Simulation summary

Within r²SCAN+D3(BJ), Nb2O6SrTa2 in P4/mmm is found to have a DOS near EF (about ±0.4 eV) of 0.211 states/eV per atom. The (100) surface of Sc2Te3 in Fddd (4.1 Å film) was studied in GGA-PBEsol, where its IP equals 4.91 eV.